With PET-OMat-S (machine-learned potential), we obtain for trigonal ordered Pb2SnSe0.5Te2.5 (#156) a formation energy of -0.4 eV/atom. With LDA (VWN), we obtain for trigonal Hf2S3Se3V (#156) a magnetization M of 0.1 Bohr magnetons per atom. Calculations on monoclinic Br4OTlW (#12) ((100) biaxial strain, ε = +1.6%) with v2-sregTM yield a mean density of states in a window of roughly ±0.2 eV centred on EF of 0.896 states/eV per atom. With LDA, we obtain for trigonal CInLaN2O2 (#156) a volume per atom of 14 Å^3/atom. With r2SCAN, we obtain for cubic ordered Mg0.5Zn0.5Sr (#225) an intrinsic resistivity at 300 K of 34 μΩ·cm. Calculations on TaWMoP3 (Cm) with PET-MAD-S 1.6 (machine-learned potential) yield a formation energy of -0.7 eV/atom. Calculations on orthorhombic N4Sc3Ta (#65) with OFR2 yield a mean density of states in a window of roughly ±0.2 eV centred on EF of 0.224 states/eV per atom. With PBEsol, we obtain for trigonal Br2ClNa3 (#164) (at 0.5 GPa) a frequency of the lowest Γ-point optical mode (negative values denote imaginary frequencies) of 64.37 1/cm, a one-third of the trace of the high-frequency dielectric tensor of 2.846, an orientationally averaged refractive index in the long-wavelength limit of 1.687 and a signed birefringence (nε − nω) of -0.006. Calculations on tetragonal Sc2Y (#139) with r2SCAN yield a mean density of states in a window of roughly ±0.2 eV centred on EF of 1.892 states/eV per atom, a mean Fermi velocity ⟨vF⟩ of 2.282 10⁵ m/s, an orientationally averaged unscreened plasma frequency of 3.388 eV, a ħω_p,ab of 3.622 eV, an intraband plasma frequency ωp (E ∥ c) of 2.865 eV and a directionally averaged resistivity–mean free path product of 11.11 10⁻¹⁶ Ω m². Calculations on orthorhombic Al2In2NP3 (#38) ((001) biaxial strain, ε = -4.5%) with HSE06 yield a calculated band-gap energy of 0.0 eV. Calculations on monoclinic BiK2LaSe4 (#10) with GW (G₀W₀@HSE06) yield a calculated band-gap energy of 2.9 eV. Calculations on monoclinic BeHgS2 (#8) ((001) biaxial strain, ε = +1.5%) with HSE06 yield a calculated band-gap energy of 2.1 eV.